First-principles data

r2SCAN predicts that Ruddlesden-Popper Ca4Ti3O10 (window: 50 100) has a wavenumber of the most intense infrared band in the 50–100 cm⁻¹ region of 55 cm^-1, a band strength A of the most intense infrared absorption within 50–100 cm⁻¹ of 2657 km/mol per formula unit, a volume-normalised total infrared band strength in the range 50–100 cm⁻¹ of 23.54 km/mol per Å³, a relative contribution of the most intense infrared peak in the range 50–100 cm⁻¹ to the total intensity of the whole spectrum of 9 % and an ω_max(Γ) without LO-TO splitting of 808 cm^-1.